{"compound": "ordered MoSe0.5S1.5", "space_group": "P3m1, trigonal", "method": "r2SCAN+rVV10 and r2SCAN", "elastic constant (C11) [GPa]": 220, "elastic constant (C12) [GPa]": 56.4, "elastic constant (C13) [GPa]": 10.9, "elastic constant (C33) [GPa]": 48.9, "elastic constant (C44) [GPa]": 15.4, "elastic constant (C14) [GPa]": -0.1}
{"compound": "TaMg2N3", "space_group": "Cmc21, orthorhombic", "method": "r2SCAN", "remark": "signs depend on the cell's orientation", "ions' part of the Pockels coefficient (r33) [pm/V]": 0.15, "ions' part of the Pockels coefficient (r42) [pm/V]": 0.35, "ions' part of the Pockels coefficient (r23) [pm/V]": 0.14, "ions' part of the Pockels coefficient (r51) [pm/V]": -0.12, "ions' part of the Pockels coefficient (r13) [pm/V]": -0.21}
{"compound": "TaRhSr2O6", "space_group": "I4/m, tetragonal", "method": "r2SCAN", "remark": "has imaginary modes; without LO-TO splitting", "highest zone-center phonon frequency [cm⁻¹]": 847}
{"compound": "MoGa2InO6", "space_group": "C2/c, monoclinic", "system": "at T = 300 K", "method": "r2SCAN+U", "lattice thermal conductivity [W/(m K)]": 21, "isotopically pure lattice thermal conductivity [W/(m K)]": 21, "lattice thermal conductivity in 100 nm grains [W/(m K)]": 8.7, "lattice thermal diffusivity [mm²/s]": 8.1, "isochoric heat capacity [MJ/(m³ K)]": 2.57, "heat capacity weighted anharmonic linewidth percent of frequency": 0.80}
{"compound": "V3Ta2Si", "space_group": "P63/mmc, hexagonal", "method": "r2SCAN", "electron phonon coupling lambda": 0.85, "three lowest branches share of lambda [%]": 19, "superconducting temperature [K]": 9.1, "superconducting temperature anisotropic [K]": 9.4, "superconducting temperature by McMillan's formula [K]": 9.6, "superconducting temperature by Allen and Dynes formula [K]": 10}
{"compound": "PbCsPO4", "space_group": "Pnma, orthorhombic", "method": "r2SCAN", "highest phonon frequency [cm-1]": 1087, "highest longitudinal phonon frequency at gamma [cm-1]": 1087, "mean phonon frequency [cm-1]": 367, "Debye temperature of the mean phonon frequency [K]": 703, "widest phonon gap [cm-1]": 309, "zero point energy [meV/atom]": 68.2}
{"compound": "Al2CaSe2S2", "space_group": "Cccm, orthorhombic", "system": "at T = 300 K", "method": "r2SCAN", "frequency below which heat is carried in 100 nm grains (50%) [cm-1]": 72, "frequency below which heat is carried in 100 nm grains (90%) [cm-1]": 390}
{"compound": "Ag6TaVS8", "space_group": "P-4m2", "system": "holes", "method": "HSE06+SOC", "Seebeck coefficient at 600 K (doping 1e+18 per cm³) [μV/K]": 682, "Seebeck coefficient at 600 K (doping 1e+19 per cm³) [μV/K]": 484, "Seebeck coefficient at 600 K (doping 1e+20 per cm³) [μV/K]": 292, "Seebeck coefficient at 600 K (doping 1e+21 per cm³) [μV/K]": 118}
{"compound": "MoSi2-type PdTi2", "method": "r2SCAN", "vibrational free energy (50 K) [meV/atom]": 34, "vibrational free energy (100 K) [meV/atom]": 31, "vibrational free energy (200 K) [meV/atom]": 14, "vibrational free energy (298 K) [meV/atom]": -13, "vibrational free energy (600 K) [meV/atom]": -139, "vibrational free energy (1000 K) [meV/atom]": -365}
{"compound": "MgB2O4", "space_group": "Pbcn, orthorhombic", "system": "at T = 600 K", "method": "r2SCAN", "lattice thermal conductivity [W/(m K)]": 4.4, "isotopically pure lattice thermal conductivity [W/(m K)]": 4.6, "lattice thermal conductivity in 100 nm grains [W/(m K)]": 4.2, "lattice thermal diffusivity [mm²/s]": 1.3, "isochoric heat capacity [MJ/(m³ K)]": 3.44, "heat capacity weighted anharmonic linewidth percent of frequency": 4.6}
{"compound": "Sr5As3H", "space_group": "P63/mcm, hexagonal", "method": "r2SCAN+rVV10", "highest phonon frequency [cm-1]": 666, "highest longitudinal phonon frequency at gamma [cm-1]": 663}
{"compound": "RhAsP", "space_group": "P21/c", "method": "r2SCAN", "static dielectric constant": 28.1}
{"compound": "InAl2P3", "space_group": "Cc", "system": "at 600 K", "method": "r2SCAN", "frequency below which heat is carried (50%) [cm-1]": 46, "frequency below which heat is carried (90%) [cm-1]": 159}
{"compound": "MnSr2O4", "space_group": "I4/mmm, tetragonal", "method": "r2SCAN+U and PBEsol+U", "highest polar longitudinal frequency [cm-1]": 686}
{"compound": "Y2SrO4", "space_group": "Cmcm, orthorhombic", "system": "at T = 600 K", "method": "r2SCAN", "median free path (heat carriers) [nm]": 11, "median speed (heat carriers) [km/s]": 3.2, "median lifetime (heat carriers) [ps]": 3.0}
{"compound": "Fe3YSr2O8", "space_group": "P4/mmm, tetragonal", "method": "r2SCAN+U", "theoretical least direct gap [eV]": 1.80}
{"compound": "TlHf2C MAX phase", "method": "HSE06+SOC", "undoped carriers of each sign (300 K) [per cm³]": 8.3e+21, "undoped carriers of each sign (600 K) [per cm³]": 8.3e+21, "undoped carriers of each sign (900 K) [per cm³]": 8.3e+21}
{"compound": "Ni2MnTi3P6O24", "space_group": "R3, rhombohedral", "system": "at T = 300 K", "method": "r2SCAN+U", "lattice thermal conductivity [W/(m K)]": 2.2, "isotopically pure lattice thermal conductivity [W/(m K)]": 2.2, "lattice thermal conductivity in 100 nm grains [W/(m K)]": 1.8, "lattice thermal diffusivity [mm²/s]": 0.98, "isochoric heat capacity [MJ/(m³ K)]": 2.25, "heat capacity weighted anharmonic linewidth percent of frequency": 2.8}
{"compound": "ZnBeSi2As4", "space_group": "I-4, tetragonal", "method": "r2SCAN+SOC", "undoped carriers of each sign (900 K) [per cm³]": 2.7e+16}
{"compound": "MgCa2As2", "space_group": "Cmc21, orthorhombic", "method": "r2SCAN+rVV10", "rms displacement along one axis at 298 K (Ca) [Å]": 0.108, "rms displacement along one axis at 298 K (Mg) [Å]": 0.100, "rms displacement along one axis at 298 K (As) [Å]": 0.095}
{"compound": "Ti2La2O7", "space_group": "P21, monoclinic", "method": "r2SCAN", "elastic constant (C46) [GPa]": 1.0}
{"compound": "YSc3B4O12", "space_group": "P-1, triclinic", "system": "conduction electrons", "method": "r2SCAN+SOC", "Seebeck coefficient at 600 K (doping 1e+18 per cm³) [μV/K]": -721, "Seebeck coefficient at 600 K (doping 1e+19 per cm³) [μV/K]": -523, "Seebeck coefficient at 600 K (doping 1e+20 per cm³) [μV/K]": -329, "Seebeck coefficient at 600 K (doping 1e+21 per cm³) [μV/K]": -154}
{"compound": "RhGaZn3O6", "space_group": "R3m, rhombohedral", "system": "hole transport", "method": "HSE06+SOC", "remark": "The holes are so heavy that they may hop rather than move in bands, which the calculation assumes", "highest power factor over relaxation time (300 K) [×10¹⁰ W/(m K² s)]": 7.7, "highest power factor over relaxation time (600 K) [×10¹⁰ W/(m K² s)]": 14, "highest power factor over relaxation time (900 K) [×10¹⁰ W/(m K² s)]": 20}
{"compound": "SnZrO4", "space_group": "I-4m2, tetragonal", "method": "r2SCAN", "electron Frohlich coupling": 1.50, "electron polaron binding [meV]": 125, "electron polaron mass [m_e]": 0.66, "hole Frohlich coupling": 3.92, "hole polaron binding [meV]": 341, "hole polaron mass [m_e]": 8.5}
{"compound": "RuLaCa2O6", "space_group": "Pc, monoclinic", "method": "r2SCAN", "rms displacement along one axis at 0 K (Ca) [Å]": 0.048, "rms displacement along one axis at 0 K (La) [Å]": 0.035, "rms displacement along one axis at 0 K (Ru) [Å]": 0.030, "rms displacement along one axis at 0 K (O) [Å]": 0.059}
{"compound": "MnBi4S7", "space_group": "C2/m, monoclinic", "method": "r2SCAN+rVV10 and PBEsol+U", "highest polar longitudinal frequency [cm-1]": 309}
{"compound": "RhMnSrO6", "space_group": "P312, trigonal", "method": "r2SCAN", "mean on site force constant (Sr) [N/m]": 87, "mean on site force constant (Mn) [N/m]": 369, "mean on site force constant (Rh) [N/m]": 600, "mean on site force constant (O) [N/m]": 204}
{"compound": "ZnCdMg2S4", "space_group": "I-42m, tetragonal", "method": "r2SCAN", "vibrational free energy (50 K) [meV/atom]": 41, "vibrational free energy (100 K) [meV/atom]": 37, "vibrational free energy (200 K) [meV/atom]": 22, "vibrational free energy (298 K) [meV/atom]": -4, "vibrational free energy (600 K) [meV/atom]": -122, "vibrational free energy (1000 K) [meV/atom]": -338}
{"compound": "NaNdSe2", "space_group": "R-3m", "method": "r2SCAN+rVV10", "remark": "without LO-TO splitting", "highest zone-center phonon frequency [cm⁻¹]": 188}
{"compound": "La3BiO7", "space_group": "Cmcm", "method": "r2SCAN", "highest phonon frequency [cm-1]": 649, "mean phonon frequency [cm-1]": 277, "Debye temperature of the mean phonon frequency [K]": 532, "widest phonon gap [cm-1]": 23, "zero point energy [meV/atom]": 51.6, "isochoric specific heat at 298 K [J/(g K)]": 0.312}
{"compound": "AgCuK4As2", "space_group": "C2/m, monoclinic", "system": "at T = 300 K", "method": "r2SCAN+rVV10", "lattice thermal conductivity within one 100 nm grain (a) [W/(m K)]": 1.1, "lattice thermal conductivity within one 100 nm grain (b) [W/(m K)]": 1.2, "lattice thermal conductivity within one 100 nm grain (c) [W/(m K)]": 1.2}
{"compound": "ScLaBa3S6", "space_group": "R-3c, rhombohedral", "method": "r2SCAN+rVV10", "nearest neighbours (Sc–S) [Å]": 2.60, "nearest neighbours (La–S) [Å]": 2.88, "nearest neighbours (Ba–S) [Å]": 3.18}